Simulation summary

With r2SCAN, we obtain for TiOF in P42/m (remark: the magnetic order is undecided) a net magnetic moment μ of 0.3 Bohr magnetons per atom.